Task: estimate the PBEsol result for a (101̄0)-oriented slab of InPdPtLa (~8 Å thick, outermost La replaced by Ce).
Answer: net spin moment 0.1 μB/atom

Q: What does r2SCAN+rVV10 give for a two-dimensional (2D) nanosheet of orthorhombic ScTeI (Pmmn, #59) (2 monolayers)?
A: The E_vac − E_CBM is 4.4 eV.

Task: estimate the HSE06 result for the (101) face of tetragonal Sn₄PtIr (P4/mmm, #123) (14.8 Å thin film).
Answer: DOS near E_F (about ±0.2 eV) 0.228 states/eV per atom

Task: estimate the PBEsol result for monoclinic Ga₂Ag₇Au₂ (C2/m, #12).
Answer: lattice parameter a 5.724 Å, b 8.013 Å, c lattice constant 8.102 Å, density 11.55 g/cm3, average distance from each atom to its closest neighbor 2.651 Å and conventional unit-cell parameter β 94.80 degrees